{"formula": "4H-SiC (space group P6₃mc) in which Ge replaces 6.25% of the C atoms (3.0×10²¹ cm⁻³)", "case": "periodically repeated neutral dopants, h site coordinated by 4 Si, r2SCAN lattice constants of the pristine host, site symmetry 3m, no SOC", "xc": "r²SCAN", "remark": "not checked against measurements; another form is close in energy, and other methods may prefer it; the valence band edge is ill-defined", "calculated mean energy of the Ge p level in the gap (above the valence band edge) [eV]": 1.00, "calculated bottom of the Ge p level in the gap (above the valence band edge) [eV]": 0.79, "calculated top of the Ge p level in the gap (above the valence band edge) [eV]": 1.50, "filling of the Ge p level in the gap [%]": 100, "share on Ge of the Ge p level in the gap [%]": 35}